First-principles data

Crystal  Symmetry  Case  Method  Remark  Result
copper mercury oxide Cu2HgO4  I41/amd  V_{Hg} (q = 0), 28-atom simulation cell  r²SCAN  -  total magnetic moment per cell 2 μ_B; maximum atom-resolved spin moment 0.342 μ_B
CsRb4I5  Immm  -  r²SCAN  -  theoretical lowest direct bandgap 4.430 eV
VW2Si6  I4/mmm  (110) surface, 6.7 Å film  HSE  doubtful: it includes the strain energy of another functional's geometry  γ_surf 2.54 J m-2
barium zinc chromium oxide BaZnCr2O8  R-3  V_{O} (q = 0) (2-fold site), 36-atom simulation cell  DD-r²SCANH  -  theoretical largest eigenvalue gap in the neighborhood of the Fermi level 3.550 eV; theoretical occupied-unoccupied gap 3.550 eV; total magnetic moment per cell 2 μ_B; maximum atom-resolved spin moment 1.681 μ_B